DFT results

- K4PaPu3Te8 (space group R-3m): r²SCAN+rVV10 electrons per atom (filled shells, Pu 5f) 5.5, band centre from the Fermi level (filled shells, Pu 5f) -1.02 eV, electrons per atom (filled shells, Te 5s) 1.7, band centre from the Fermi level (filled shells, Te 5s) -11.28 eV, electrons per atom (filled shells, Te 5p) 4.6, band centre from the Fermi level (filled shells, Te 5p) -2.88 eV
- LaMoOP (space group P4/nmm): DFT (r2SCAN) electrons per atom (filled shells, La 5d) 1.4, band centre from the Fermi level (filled shells, La 5d) -4.14 eV, electrons per atom (filled shells, La 4f) 0.2, band centre from the Fermi level (filled shells, La 4f) -3.21 eV, electrons per atom (filled shells, Mo 4d) 5.3, band centre from the Fermi level (filled shells, Mo 4d) -2.77 eV
- AgLa4Ru (space group C2/c): DFT (r2SCAN) electrons per atom (filled shells, La 5d) 2.2, band centre from the Fermi level (filled shells, La 5d) -1.49 eV, electrons per atom (filled shells, La 4f) 0.2, band centre from the Fermi level (filled shells, La 4f) -1.76 eV, electrons per atom (filled shells, Ru 4d) 7.3, band centre from the Fermi level (filled shells, Ru 4d) -2.43 eV
- CaInMg2 (space group F-43m): DFT (r2SCAN) electrons per atom (filled shells, In 5s) 1.6, band centre from the Fermi level (filled shells, In 5s) -5.75 eV, electrons per atom (filled shells, In 5p) 3.7, band centre from the Fermi level (filled shells, In 5p) -2.12 eV
- O6Pb2SbY (space group Fm-3m): DFT (r2SCAN) electrons per atom (filled shells, Sb 5s) 0.6, band centre from the valence band top (filled shells, Sb 5s) -7.31 eV, electrons per atom (filled shells, Sb 5p) 1.0, band centre from the valence band top (filled shells, Sb 5p) -4.18 eV, electrons per atom (filled shells, O 2p) 5.0, band centre from the valence band top (filled shells, O 2p) -1.82 eV
- AuGe2LaMn (space group I-4m2): DFT (r2SCAN) electrons per atom (filled shells, La 5d) 2.2, band centre from the Fermi level (filled shells, La 5d) -2.85 eV, electrons per atom (filled shells, La 4f) 0.2, band centre from the Fermi level (filled shells, La 4f) -1.90 eV, electrons per atom (filled shells, Mn 3d) 5.5, band centre from the Fermi level (filled shells, Mn 3d) -3.42 eV
- Ba3Pt7Au2 (space group R-3m): DFT (r2SCAN) electrons per atom (filled shells, Ba 5p) 6.0, band centre from the Fermi level (filled shells, Ba 5p) -13.26 eV, electrons per atom (filled shells, Pt 5d) 9.2, band centre from the Fermi level (filled shells, Pt 5d) -2.82 eV, electrons per atom (filled shells, Au 5d) 9.7, band centre from the Fermi level (filled shells, Au 5d) -4.45 eV
- FeMgPtRh (space group F-43m): DFT (r2SCAN) electrons per atom (filled shells, Fe 3d) 6.4, band centre from the Fermi level (filled shells, Fe 3d) -4.32 eV, electrons per atom (filled shells, Rh 4d) 8.6, band centre from the Fermi level (filled shells, Rh 4d) -2.88 eV, electrons per atom (filled shells, Pt 5d) 9.2, band centre from the Fermi level (filled shells, Pt 5d) -4.08 eV
- Mg14GaBi (space group P-6m2): DFT (r2SCAN) electrons per atom (filled shells, Bi 6p) 4.6, band centre from the Fermi level (filled shells, Bi 6p) -3.43 eV
- WCr2Ga (space group P4/mmm): DFT (r2SCAN) electrons per atom (filled shells, Ga 4p) 2.4, band centre from the Fermi level (filled shells, Ga 4p) -3.79 eV
- Ag6GaIn (space group P4/mmm): DFT (r2SCAN) electrons per atom (filled shells, Ga 4s) 1.5, band centre from the Fermi level (filled shells, Ga 4s) -6.37 eV, electrons per atom (filled shells, Ga 4p) 2.6, band centre from the Fermi level (filled shells, Ga 4p) -3.31 eV
- Br10La6Tc (space group P-1): r²SCAN+rVV10 electrons per atom (filled shells, Br 4p) 5.3, band centre from the valence band top (filled shells, Br 4p) -4.60 eV
- InNYZr2 (space group P4/mmm): DFT (r2SCAN) electrons per atom (filled shells, In 5p) 2.4, band centre from the Fermi level (filled shells, In 5p) -2.37 eV, electrons per atom (filled shells, N 2p) 4.1, band centre from the Fermi level (filled shells, N 2p) -4.79 eV
- K2RuOF4 (space group Pbam): DFT (r2SCAN) electrons per atom (filled shells, K 3p) 6.0, band centre from the valence band top (filled shells, K 3p) -12.82 eV, electrons per atom (filled shells, Ru 4d) 5.8, band centre from the valence band top (filled shells, Ru 4d) -3.25 eV, electrons per atom (filled shells, O 2p) 4.8, band centre from the valence band top (filled shells, O 2p) -4.58 eV
- Y2Cu4GaSi3 (space group P-4m2): DFT (r2SCAN) electrons per atom (filled shells, Y 4d) 2.3, band centre from the Fermi level (filled shells, Y 4d) -2.78 eV, electrons per atom (filled shells, Cu 3d) 9.7, band centre from the Fermi level (filled shells, Cu 3d) -3.91 eV, electrons per atom (filled shells, Ga 4s) 1.2, band centre from the Fermi level (filled shells, Ga 4s) -7.11 eV
- CoMn2Ti3 (space group P4/mmm): DFT (r2SCAN) electrons per atom (filled shells, Ti 3d) 3.0, band centre from the Fermi level (filled shells, Ti 3d) -1.95 eV, electrons per atom (filled shells, Mn 3d) 6.0, band centre from the Fermi level (filled shells, Mn 3d) -1.70 eV, electrons per atom (filled shells, Co 3d) 7.9, band centre from the Fermi level (filled shells, Co 3d) -2.31 eV
- SrPdCu2 (space group Pmmn): DFT (r2SCAN) electrons per atom (filled shells, Pd 4d) 9.6, band centre from the Fermi level (filled shells, Pd 4d) -3.00 eV, electrons per atom (filled shells, Cu 3d) 9.8, band centre from the Fermi level (filled shells, Cu 3d) -2.82 eV
- CaO6Rb2Se2 (space group R-3m): DFT (r2SCAN) electrons per atom (filled shells, Rb 4p) 6.0, band centre from the valence band top (filled shells, Rb 4p) -9.12 eV, electrons per atom (filled shells, Se 4p) 2.2, band centre from the valence band top (filled shells, Se 4p) -4.59 eV, electrons per atom (filled shells, O 2p) 5.0, band centre from the valence band top (filled shells, O 2p) -2.24 eV
- LaRh (space group P63/mmc): DFT (r2SCAN) electrons per atom (filled shells, La 5d) 2.1, band centre from the Fermi level (filled shells, La 5d) -2.29 eV, electrons per atom (filled shells, La 4f) 0.2, band centre from the Fermi level (filled shells, La 4f) -2.06 eV, electrons per atom (filled shells, Rh 4d) 8.4, band centre from the Fermi level (filled shells, Rh 4d) -2.33 eV
- LaO7U2 (space group P21/m): r²SCAN+U electrons per atom (filled shells, La 5d) 1.1, band centre from the valence band top (filled shells, La 5d) -4.17 eV, electrons per atom (filled shells, La 4f) 0.2, band centre from the valence band top (filled shells, La 4f) -3.01 eV, electrons per atom (filled shells, U 6d) 1.5, band centre from the valence band top (filled shells, U 6d) -4.62 eV
- Ti2Ni2SnSb (space group R3m): DFT (r2SCAN) electrons per atom (filled shells, Ti 3d) 2.9, band centre from the Fermi level (filled shells, Ti 3d) -2.62 eV, electrons per atom (filled shells, Ni 3d) 8.9, band centre from the Fermi level (filled shells, Ni 3d) -3.15 eV, electrons per atom (filled shells, Sn 5s) 1.4, band centre from the Fermi level (filled shells, Sn 5s) -8.76 eV
- F8InNa2Zn (space group P2/m): DFT (r2SCAN) electrons per atom (filled shells, F 2p) 5.7, band centre from the valence band top (filled shells, F 2p) -1.27 eV
- EuGe2I6 (space group C2/m): r²SCAN+rVV10 electrons per atom (filled shells, Eu 5d) 1.4, electrons per atom (filled shells, Eu 4f) 7.0, band centre from the valence band top (filled shells, Eu 4f) -0.12 eV, electrons per atom (filled shells, Ge 4s) 2.0, band centre from the valence band top (filled shells, Ge 4s) -8.39 eV, electrons per atom (filled shells, Ge 4p) 1.8
- As2K3Pd3 (space group R-3m): r²SCAN+rVV10 electrons per atom (filled shells, K 3p) 6.0, band centre from the Fermi level (filled shells, K 3p) -14.31 eV, electrons per atom (filled shells, Pd 4d) 9.3, band centre from the Fermi level (filled shells, Pd 4d) -2.46 eV, electrons per atom (filled shells, As 4s) 1.7, band centre from the Fermi level (filled shells, As 4s) -10.47 eV